PBEsol + SOC run on NiAs-type PtSn finished: plasma frequency along the a axis = 7.7 eV, ħω_p,c = 5.4 eV